DFT results

Task: estimate the r2SCAN+rVV10 result for CsHgTe2 in Cccm, No. 66.
Answer: 5p-projected electron count per Cs site in the occupied bands 6.0, band center ε_5p − EF of occupied Cs states -9.04 eV, 5d-projected electron count per Hg site in the occupied bands 9.9, band center ε_5d − EF of occupied Hg states -7.31 eV, 5s-projected electron count per Te site in the occupied bands 1.9 and band center ε_5s − EF of occupied Te states -11.06 eV

Task: estimate the r²SCAN result for La5Mg8Si8 in C2/m, No. 12.
Answer: 5d-projected electron count per La site in the occupied bands 2.3, band center ε_5d − EF of occupied La states -2.65 eV, 4f-projected electron count per La site in the occupied bands 0.2, band center ε_4f − EF of occupied La states -1.76 eV, 3p-projected electron count per Si site in the occupied bands 3.7 and band center ε_3p − EF of occupied Si states -2.36 eV

Task: estimate the r²SCAN result for La2YAu in Imm2, No. 44.
Answer: 5d-projected electron count per La site in the occupied bands 2.3, band center ε_5d − EF of occupied La states -1.17 eV, 4f-projected electron count per La site in the occupied bands 0.1, band center ε_4f − EF of occupied La states -0.96 eV, 4d-projected electron count per Y site in the occupied bands 1.9 and band center ε_4d − EF of occupied Y states -1.18 eV

Task: estimate the r2SCAN+rVV10 result for Y6SnTe5 in C2/m, No. 12.
Answer: 4d-projected electron count per Y site in the occupied bands 2.2, 5s-projected electron count per Sn site in the occupied bands 1.3, band center ε_5s − EF of occupied Sn states -7.95 eV, 5p-projected electron count per Sn site in the occupied bands 3.3, band center ε_5p − EF of occupied Sn states -2.22 eV and 5s-projected electron count per Te site in the occupied bands 1.6

Q: What does r²SCAN give for Hf2Be17 in P63/mmc?
A: The 5d-projected electron count per Hf site in the occupied bands is 2.9 and the band center ε_5d − EF of occupied Hf states is -2.37 eV.

Q: What does r²SCAN give for LaYSc in P4/nmm, No. 129?
A: The 5d-projected electron count per La site in the occupied bands is 2.3, the band center ε_5d − EF of occupied La states is -0.90 eV, the 4f-projected electron count per La site in the occupied bands is 0.1, the band center ε_4f − EF of occupied La states is -0.57 eV, the 4d-projected electron count per Y site in the occupied bands is 2.0 and the band center ε_4d − EF of occupied Y states is -0.89 eV.

Q: What does r2SCAN+U give for NiAlIrO6 in P-31c, No. 163?
A: The 3d-projected electron count per Ni site in the occupied bands is 8.1, the band center ε_3d − EF of occupied Ni states is -3.00 eV, the 3p-projected electron count per Al site in the occupied bands is 0.6, the band center ε_3p − EF of occupied Al states is -4.99 eV, the 5d-projected electron count per Ir site in the occupied bands is 6.0 and the band center ε_5d − EF of occupied Ir states is -5.43 eV.

Task: estimate the r²SCAN result for Mg17Zn11Al in Cm, No. 8.
Answer: 3d-projected electron count per Zn site in the occupied bands 10, band center ε_3d − EF of occupied Zn states -7.67 eV, 3p-projected electron count per Al site in the occupied bands 3.7 and band center ε_3p − EF of occupied Al states -3.06 eV